{"compound": "Ge:Cd (Fd-3m, 3.12 at.% substitutional, N_Cd = 1.4×10²¹ cm⁻³)", "system": "periodic arrangement of neutral dopant atoms, undoped bulk r2SCAN cell dimensions, without spin-orbit coupling, E_CBM evaluated at L", "method": "TASK on r2SCAN geometries", "remark": "not checked against measurements", "Ec(Γ) − E_CBM in the undoped host [eV]": -0.077, "Γ-valley energy relative to the conduction band edge (doped minus undoped) [eV]": 0.022, "energy above the CBM of the electron valley 0.81 of the way from the zone center to X, without doping [eV]": 0.439, "Δ-valley shift with respect to the CB edge due to doping (valley at 0.81 of Γ→X) [eV]": -0.011}
{"compound": "OOH* on Cl-precovered Ru(0001), 5.9 Cl nm⁻²", "system": "slab cell with a surface area of 1.02 nm²", "method": "r2SCAN+rVV10//rev-vdW-DF2", "remark": "the same calculation in rev-vdW-DF2 missed its lab check on clean surfaces; an adsorbed state may be short-lived", "E_f (vs. H2O(g), H2(g)) [eV]": 3.33}
{"compound": "amorphous InGaZnO_x (In/Ga/Zn molar ratio 1/1/2)", "system": "Zn atom (bonded to 4 O; 3.35 Å from the defect) at interstitial H (charge +1; as a hydroxyl; nearest metals In at 2.7 Å, In at 2.8 Å, Zn at 2.9 Å, Zn at 2.9 Å and Ga at 3.1 Å)", "method": "r²SCAN", "remark": "not checked against measurements; a learned potential made the glass; without the cell's charged background, about 0.2 eV higher per unit of positive charge; with the core hole its sign may differ", "initial-state Zn 1s core-level binding energy shift relative to the Zn average in the defect-free film [eV]": -0.45, "Zn 1s binding energy shift without final-state effects, relative to the same atom in the absence of the defect [eV]": -0.04}
{"compound": "2H-AlN", "system": "Ti_Al center, electrically neutral, paramagnetic with 1 unpaired e⁻", "method": "PBEsol (partly with r2SCAN force constants) + T-matrix", "remark": "not checked against measurements; leaves out scattering by the defect's spin or reorientation; the force constants are rough; sensitive to a small gap between the defect's levels", "minimum resonant phonon-scattering frequency, sharp or broad, from the phase shifts δ(ω) [THz]": 3.5}
{"compound": "cubic AlMo3", "space_group": "Pm-3n, no. 223", "system": "unsupported nanowire of diameter 0.56 nm with its axis along [100], made, periodic Al2Mo6 cell of 8 atoms, current parallel to the wire, at 300 K", "method": "PBEsol on rescaled r2SCAN geometries", "remark": "not checked against measurements", "conductance in the ballistic limit [G₀]": 4.08, "area-normalized ballistic conductance [×10¹⁵ S/m²]": 1.30, "ballistic conductance per area normalized to the bulk value": 2.34, "electrical conductivity normalized to the bulk value for the same constant relaxation time": 3.21}
{"compound": "adsorbate-free Ge(100) with tilted dimers in a p(2×2) arrangement", "system": "band of the skeletal bend at Ge bonded to three Ge and N (mixed with the motion of the slab's own bonds; torsion of CH3 bonded to N; one mode per cell) at the reacting site after the step SiMe3(NMe2) → SiMe3* + NMe2*, 1.3 nm² per periodic cell", "method": "rev-vdW-DF2", "remark": "not checked against measurements; the product may have lower forms", "IR intensity per cell from the dynamic dipole normal to the surface [km/mol]": 0.0}
{"compound": "IrO2", "space_group": "P42/mnm", "system": "La migration by the vacancy mechanism, on Ir's site, paired with a vacancy of Ir", "method": "PBEsol on r2SCAN geometries", "remark": "not checked against measurements; a structure wasn't relaxed in its final electronic state; activation energies built on it missed their lab check", "energy barrier for migration parallel to [001] [eV]": 4.70, "upper bound on the migration barrier for three-dimensional diffusion [eV]": 4.86, "energy of the highest solute–vacancy exchange transition state above the lowest-energy solute–vacancy pair [eV]": 2.39}
{"compound": "(Sc, Cl) co-doped anatase TiO2 (1 Sc_Ti + 1 Cl_O in 16 f.u.)", "system": "lowest-energy config. found, stress = 0, SG Pm, ideal anatase axes a ≤ b", "method": "DFT-LDA", "remark": "not checked against measurements; includes local shifts around the defects", "average a-axis polar displacement of titanium atoms [angstrom]": 0.040, "mean Ti polar displacement ⟨ub⟩ [angstrom]": 0.000, "mean Ti polar displacement along the c axis [angstrom]": 0.006}
{"compound": "S-substituted polar orthorhombic HfO2 (Pca2_1) with S on 6.25% of the anion sites", "system": "mechanically free Hf32O60S4 cell, single-domain switching, spacer layers turning polar and polar layers nonpolar", "method": "r2SCAN+rVV10", "remark": "this method missed its lab check; real films switch at far lower fields", "intrinsic coercive field from max. dE/dP along the path, forward switching [MV/cm]": 15.9, "intrinsic coercive field from the maximum slope of the switching path, backward [MV/cm]": 15.6}
{"compound": "CH3Br adsorbed on Al-terminated D023-ZrAl3(110)", "method": "rev-vdW-DF2", "nearest-neighbour Br_ads–Al_surf distance [angstrom]": 2.81, "maximum C–H bond distance in the adsorbate [angstrom]": 1.10, "intra-adsorbate C–Br bond length [angstrom]": 1.98}
{"compound": "o-HfO2", "space_group": "Pca2_1, no. 29", "system": "H_i-La_Hf, charge 0, C1 symmetry, local vibrational mode: the 2nd highest of 2, a bend or wag of H across its bond to O", "method": "r²SCAN", "mode frequency (harmonic) [cm⁻¹]": 952, "harmonic vibrational frequency with ¹⁸O substituted for ¹⁶O at an O site 0.97 Å from the defect H atom [cm⁻¹]": 950}
{"compound": "the gas-phase oxidative addition Rh(acac) + GeH4 → RhH(GeH3)(acac)", "system": "acac: acetylacetonate", "method": "r2SCAN-D4//ωB97X-D3(BJ)", "remark": "the same calculation in ωB97M-V missed its lab check on transition metals' reaction enthalpies; a ground state's spin is unsure; a species has a lower, rearranged form; the bond is only partly broken in the product", "ΔrH(298 K) [kJ mol⁻¹]": -189.1}
{"compound": "corundum (Al2O3)", "system": "N_i center, spin-polarized, total moment 2 μB at charge state +1 and 1 μB at charge state 0", "method": "HSE", "remark": "the same atoms are lower as another defect", "ΔQ (+1/0) [amu^½ Å]": 2.97, "maximum displacement of any atom between the q = +1 and q = 0 geometries [angstrom]": 0.45}
{"compound": "a-InZnO (In:Zn = 1:5)", "system": "Zn atom (neighbours O at 1.92, 1.95, 1.97 and 2.13 Å; nearest metal Zn at 2.94 Å; 2.45 Å from the defect) at interstitial H (charge +1; as a hydroxyl; nearest metals Zn at 2.4 Å, Zn at 2.4 Å, Zn at 2.5 Å, Zn at 2.8 Å and Zn at 2.8 Å)", "method": "LAK on r2SCAN geometries", "remark": "such values missed their lab check; a learned potential made the glass", "⁶⁷Zn quadrupolar coupling constant C_Q [MHz]": -21.2, "EFG tensor asymmetry": 0.69}
{"compound": "TiN(100) (clean surface)", "system": "C atom (in CH3; bonded to 3 H, and to Ti of the surface) of the adsorbed product of the step InMe3 → InMe2* + Me*, surface coverage 0.86 nm⁻²", "method": "r2SCAN ΔSCF on r2SCAN+rVV10 geometries", "remark": "its lab check passed, but had no case like this; the product may have lower forms", "C 1s binding energy (referenced to the Fermi level, calibrated to one measured line) [eV]": 282.94}
{"compound": "gaseous HfI", "system": "name: hafnium monoiodide", "method": "binary-encounter-Bethe (BEB) theory on G0W0 levels//ωB97X-D3(BJ)", "remark": "not checked against measurements", "peak value of the total electron ionisation cross-section Q_ion [Å²]": 12.6, "incident electron energy at maximum ionization cross section [eV]": 48}
{"compound": "CH3 adsorbate on Mo(110) precovered with acetylacetonate (acac) at an areal density of 2.3 nm⁻²", "system": "1.75 nm² cell, acac: acetylacetonate", "method": "RPBE//rev-vdW-DF2", "remark": "the same calculation in rev-vdW-DF2 missed its lab check on clean surfaces; the layer has a lower arrangement that the search missed; the clean surface's cell may differ in width", "weakening of adsorption relative to the clean surface (positive if weaker) [eV]": 0.26}
{"compound": "cyclo[C(CO)CHCHCHCH] adsorbed on Pt(111)", "method": "r2SCAN+rVV10//rev-vdW-DF2", "remark": "the same calculation in rev-vdW-DF2 missed its lab check on binding energies", "harmonic-oscillator adsorption free energy at 10 Pa, 200 °C [eV]": -2.28, "harmonic-oscillator adsorption free energy at 10 Pa, 300 °C [eV]": -1.97, "harmonic-oscillator adsorption free energy at 10 Pa, 400 °C [eV]": -1.66}
{"compound": "a-InGaO (In:Ga = 1:5)", "system": "O atom (neighbours Ga at 1.93 Å (which has 6 O), In at 2.04 Å (6 O), In at 2.13 Å (5 O)), defect-free quenched configuration #7, spectral broadening 1 eV, measured ZnO peak used as the energy calibration standard", "method": "LAK with a full core hole on r2SCAN geometries", "remark": "not checked against measurements; a learned potential made the glass", "O K-edge absorption intensity at the top of peak 1 of 4 (as a cross section) [Mb]": 0.57, "cross section at the 2nd of 4 maxima in the O K-edge NEXAFS [Mb]": 0.78, "O K-edge XANES intensity at the top of peak 3 of 4 (as a cross section) [Mb]": 0.97, "photoabsorption cross-section σ at O K-edge peak 4 of 4 [Mb]": 0.34}
{"compound": "H2* on Al-terminated NiAl(100)", "method": "rev-vdW-DF2", "d_H–H of the adsorbed species [angstrom]": 0.75}
{"compound": "low-cristobalite SiO2(101) (single-silanol coverage: 4.9 nm⁻²)", "system": "band of the symmetric C-H stretch of CH3 bonded to Mo (one mode per cell) at the reacting site after the step O-MoCl4* + AlMe3 → O-MoMeCl3* + AlMe2Cl (earlier: MoCl5 binds at O-H and loses Cl as HCl), 1.6 nm² per periodic cell", "method": "rev-vdW-DF2", "remark": "not checked against measurements; the product may have lower forms", "IR intensity per cell from the dynamic dipole normal to the surface [km/mol]": 1.1}
{"compound": "TaI5/NH3 thermal ALD of TaN on N-terminated ε-TaN(10-11)", "system": "doses: 10 Pa for 2 s then 100 Pa for 10 s, with 5 s purges", "method": "a mean-field microkinetic model on optB88-vdW//rev-vdW-DF2 (worse than guessing on published processes)", "remark": "this model missed its lab check; the model lacks some of a nitride's states, so a lack of growth may be false; no growth of TaN; that may be false, as this functional puts deposition too far uphill", "net growth per cycle of nitrogen at a deposition temperature of 100 °C [atoms/nm²]": 0.043, "net growth per cycle of tantalum at a deposition temperature of 100 °C [atoms/nm²]": 0.00, "net growth per cycle of nitrogen at a deposition temperature of 300 °C [atoms/nm²]": 0.021, "net growth per cycle of tantalum at a deposition temperature of 300 °C [atoms/nm²]": 0.012}
{"compound": "amorphous In-Ga-Zn oxide (In:Ga:Zn = 2:1:1)", "system": "O atom (bonded to 2 In and 2 Ga; 3.92 Å from the defect) at an O vacancy with one H 3.4 Å away (charge -1; as H on metal; the missing O was bonded to 3 In and 1 Zn; the metals nearest to the vacant site are Ga at 1.6 Å, In at 1.7 Å, In at 2.4 Å, Zn at 3.0 Å and In at 3.6 Å)", "method": "r²SCAN", "remark": "not checked against measurements; a learned potential made the glass; metals trap two of the electrons, and in HSE06 such forms are almost never as stable as charge +1; without the cell's charged background, about 0.2 eV higher per unit of positive charge; with the core hole its sign may differ", "initial-state O 1s core-level binding energy shift relative to the O average in the defect-free film [eV]": 0.30, "O 1s binding energy shift without final-state effects, relative to the same atom in the absence of the defect [eV]": 0.12}
{"compound": "amorphous InGaZnO_x (In/Ga/Zn molar ratio 10/1/1)", "system": "O atom (bonded to 3 In; 4.00 Å from the defect) at an O vacancy with one H 3.3 Å away (charge -1; as H on metal; the missing O was bonded to 2 Ga and 1 Zn; the metals nearest to the vacant site are Ga at 1.6 Å, In at 2.0 Å, Ga at 2.2 Å, Zn at 3.3 Å and In at 3.7 Å)", "method": "LAK on r2SCAN geometries", "remark": "such values missed their lab check; a learned potential made the glass; it may ionize in a larger cell; metals trap two of the electrons, and in HSE06 such forms are almost never as stable as charge +1; includes a lasting rearrangement of the glass", "NQCC C_Q for ¹⁷O [MHz]": 4.25}
{"compound": "V_Ga near the SiO2/(1-100)-oriented GaN interface", "system": "in GaN, 6.3 Å from interface 1, bonded to 4 N atoms", "method": "HSE", "remark": "one site in one model; this method missed its lab check", "one third of the trace of the 14N hyperfine tensor A, atom with the most spin, charge state 0 [MHz]": 12.3}
{"compound": "Ir(111), with a quarter layer of O in fcc hollows (2×2)", "system": "band of the C-C stretch of CH bonded to two C and Ru (the lower in wavenumber of 2 such; 2 modes per cell) at the reacting site after the step RuCp2 → C10H9Ru* + H* (RuCp2 dissociates at a C-H bond of a ring), 1.0 nm² cell", "method": "r2SCAN+rVV10", "remark": "the product may have lower forms", "d_avg of the bonds involved in the stretching mode [angstrom]": 1.430, "bond-projected interatomic force constant in Cartesian coordinates [eV/Å²]": 27.3, "band composition (share of the assigned motion) [%]": 78}
{"compound": "amorphous InGaZnO4", "system": "reaction Ga-O + NH3 → Ga-NH2 + H-O of one molecule with one Ga-O bond, at one 1.85 Å bond picked for a low product, with the attacked Ga bonded to 5 O, and the leaving O to 1 Ga and 2 In at angles of 97° and 150° to the bond", "method": "PBE0-D3(BJ) on r2SCAN+rVV10 geometries", "remark": "not checked against measurements; a learned potential made the glass; other bonds change too; the search is unsure in glasses with a metal; includes a lasting rearrangement of the glass", "relative energy ΔE of the reactant complex (free gas + empty glass = 0) [eV]": -0.20}
{"compound": "a-InGaO (In:Ga = 3:1)", "system": "O atom (neighbours Ga at 1.87 Å (which has 5 O), In at 2.17 Å (5 O), In at 2.21 Å (6 O), In at 2.30 Å (5 O); 2.55 Å from the defect) at an O vacancy holding two H (charge 0; as two H on metals; the missing O was bonded to 3 In and 1 Ga; nearest metals In at 2.1 Å, Ga at 2.2 Å, In at 2.3 Å, In at 2.4 Å and In at 3.3 Å)", "method": "r²SCAN", "remark": "not checked against measurements; a learned potential made the glass; with the core hole its sign may differ", "initial-state O 1s core-level binding energy shift relative to the O average in the defect-free film [eV]": -0.21, "O 1s binding energy shift without final-state effects, relative to the same atom in the absence of the defect [eV]": 0.38}
{"compound": "orthorhombic Ni2Si", "space_group": "Pnma, no. 62", "system": "Pd diffusing by the vacancy mechanism, at a Ni lattice site with a paired Ni vacancy, cell axes ordered b < a < c", "method": "optB86b-vdW on r2SCAN geometries", "remark": "not checked against measurements", "solute–vacancy binding energy (positive = attractive) [eV]": 0.10}
{"compound": "4H-SiC", "space_group": "P63mc", "system": "Rh on C's site, 4H polytype, quasi-cubic (k) C site, charge -1, Rh relaxed off the site", "method": "HSE06 (partly with r2SCAN force constants) + T-matrix", "remark": "not checked against measurements; the defect's scattering is probably a little low; a charged defect's resonance can depend on the cell's size; from a small supercell, whose images affect the defect strongly", "minimum resonant phonon-scattering frequency, sharp or broad, from the phase shifts δ(ω) [THz]": 4.5}
{"compound": "Be/Ge co-substituted wurtzite AlN with cation-site fractions of 16.7% Be and 16.7% Ge", "system": "zero pressure, single Al32Be8Ge8N48 SQS realization, uniform (no nucleation or domain walls) switching through the layered hexagonal structure", "method": "r²SCAN", "remark": "the same calculation in r2SCAN+rVV10 missed its lab check; real films switch at far lower fields", "intrinsic coercive field from max. dE/dP along the path, forward switching [MV/cm]": 36.0, "intrinsic coercive field from the maximum slope of the switching path, backward [MV/cm]": 35.4}
{"compound": "α-PbO2-type TiO2 with 3 P for Ti and 1 Li for Ti in 16 formula units", "system": "lowest arrangement found, stress-free", "method": "r2SCAN+rVV10", "remark": "this method missed its lab check; the rutile cell can't hold a distortion that may lower it; the α-PbO2-type cell is partly reconstructed; these methods wrongly put other TiO2 phases below rutile; the α-PbO2-type cell's phonons weren't tested", "relative energy (rutile = 0) [meV per formula unit]": -31.1}